Simulation summary

When a neutral vacant arsenic site in RbNaCuAs in No. 11 (32-atom cell, from the pure elements) is calculated with HSE06 (remark: doubtful: it includes the strain energy of another functional's geometry), the formation energy is 3.70 eV.